ordered InP0.75Sb0.25 in #160 | PET-OMat-S (machine-learned potential) | E_f: -0.16 eV/atom
CrPt2Pd in P4/mmm | vdW-DF-cx | E_f: -0.18 eV/atom
Mo4Al3Pt in #42 | DFT-LDA (remark: doubtful: it includes the strain energy of another functional's geometry) | E_f: -0.21 eV/atom
Ti2TaW2N5 in P3m1 | r2SCAN+SOC (remark: doubtful: it includes the strain energy of another functional's geometry) | E_f: -1.05 eV/atom
BaAg2SiSe4 in #23 | PET-OMat-S (machine-learned potential) | E_f: -0.79 eV/atom
ZnCu3 in #225 | HSE06 hybrid DFT | E_f: -0.06 eV/atom; vs measured: ZnCu3 (phase not stated): formation enthalpy = -0.0781 eV/atom (298 K)
Ta3Ge2Si4 in #21 | OFR2 (remark: doubtful: it includes the strain energy of another functional's geometry) | E_f: -0.35 eV/atom
orthorhombic copper germanium selenide | r2SCAN+SOC (remark: doubtful: it includes the strain energy of another functional's geometry) | E_f: -0.29 eV/atom; vs measured: formation enthalpy = -0.3004 eV/atom (298 K, EMF)
magnesium indate in #160 | SCAN+rVV10 | E_f: -2.20 eV/atom
YZrGe in #129 | vdW-DF3-opt2 | E_f: -0.77 eV/atom
ZrRhNiGa in F-43m | DFT (PBEsol) | E_f: -0.67 eV/atom
ZrAuCu in #107 | SevenNet-0 (machine-learned potential) | E_f: -0.36 eV/atom